Computed values

r2SCAN gives the (0001) surface of rhombohedral Bi in R-3m (15.5 Å film) a DOS near EF (about ±0.2 eV) of 0.099 states/eV per atom. PET-OMat-S (machine-learned potential) predicts that ordered Sn0.2Si0.3Ge0.5 in C2 has an enthalpy of formation of 0.05 eV per atom. TPSS predicts that a (11-20) slab of BiSb (bismuth antimonide) in R3m (slab thickness = 6.6 Å) has an EA of 4.27 eV. r2SCAN gives C substituting for N (site 2 of 2) in TaNbN in P31m (1 in 9) a lattice parameter along the a axis of 5.314 Å, a c-axis length of 4.950 Å, a mean distance between the dopant and its 6 nearest neighbours of 2.161 Å and an atomic volume change ΔΩ/Ω0 of 0.417 %. PBEsol gives a neutral In-on-Sc antisite (site 3 of 3) in Sc5InN6 in P-3m1 (36-atom cell, from the pure elements) a ΔEf of 4.75 eV. PBE predicts that HfTaSi in Amm2 has a cell volume per atom of 17.6 Å3/atom. LDA gives ordered Zr0.5Ti0.5O2(100) surface in I-4m2 (slab thickness = 3.9 Å) an EA of 4.16 eV. r2SCAN gives Pb3CdTe4 in R-3m (remark: doubtful: it includes the strain energy of another functional's geometry) an enthalpy of formation of -0.47 eV per atom. PBE gives a (10-10) slab of InN (indium(III) nitride) (slab thickness = 9.2 Å) (remark: doubtful: it includes the strain energy of another functional's geometry) a surface formation energy of 1.27 J/m2. r2SCAN predicts that a neutral vacancy on the vanadium sublattice (v_V) in HfVN2 in P-6m2 (calculated in a cell of 32 atoms) (remark: doubtful: differences from other cells or methods may come from unequal k-meshes, smearings or other settings) has a maximum spin magnetic moment on a single atom of 1.375 μB. HSE06@PBE gives a substitutional Rb impurity at the K site in KO3Br in R3m (sublattice concentration 1/7) a computed largest spacing between adjacent energy levels near the Fermi level of 5.061 eV and a computed E_LUMO − E_HOMO of 5.061 eV. r2SCAN gives the (100) surface of Sr2GaSbO6 in I4/m (5.5 Å film) an EA of 2.93 eV. rSCAN gives a neutral vacancy on the Mo sublattice (V_Mo) in TiMoSe4 in P-6m2 (24-atom supercell, elemental reference states) (remark: doubtful: it includes the strain energy of another functional's geometry) a ΔEf of 5.48 eV. HSE06@PBE predicts that a thin film exposing the (001) face of HfO2 (hafnium dioxide) (t ≈ 8 Å, outermost Hf atoms replaced with Si) has an E_vac − E_VBM of 8.57 eV. r2SCAN gives an ultrathin sheet of VCl3 (vanadium trichloride) a net magnetization of 0.50 μB per atom. r²SCAN+rVV10 gives an ultrathin sheet of HfTiSSe3 in Pm (number of layers: 1) an E_vac − E_VBM of 5.54 eV. PBE+D3(BJ) predicts that a Zn-on-In substitution (Zn_In) (site 2 of 4) in In4Ga4SSe7 in P3m1 (x_Zn = 8.33%) has a lattice parameter along the a axis of 3.873 Å, a c-axis length of 32.15 Å, a mean distance between the dopant and its 4 nearest neighbours of 2.448 Å and an atomic volume change ΔΩ/Ω0 of -1.239 %. PBEsol predicts that ordered NbAs0.75P0.25(010) surface in Cm (slab thickness = 6.8 Å) has a workfunction of 4.10 eV. PBE predicts that ordered Sn0.25Si0.75 in Cmcm has a cell volume per atom of 23.8 Å3/atom. LDA gives Ag2PbSiS4 in Aem2 (remark: doubtful: the gap is so narrow that the bands may be inverted) an orientationally averaged effective hole mass (harmonic average) of 0.689 m_e. MACE-MPA-0 (machine-learned potential) predicts that RuAl2(110) surface in I4/mmm (slab thickness = 8.9 Å) has a surface formation energy of 1.42 J/m2. PBEsol predicts that a Bi-on-W substitution (Bi_W) (site 1 of 2) in WN (tungsten mononitride) in P6_3/mmc (x_Bi = 25%) has a DOS near EF (about ±0.4 eV) of 0.352 states/eV per atom. rVV10 gives Mo4Se3Te5 in Cm an enthalpy of formation of -0.32 eV per atom. PBEsol gives a vanadium-on-Ta substitution in TaIrO4 in Pmn2_1 (1/4 substitution) (remark: doubtful) a DOS near EF (about ±0.4 eV) of 0.362 states/eV per atom, a net spin magnetisation per cell of 1.62 μB and a maximum spin magnetic moment on a single atom of 1.228 μB.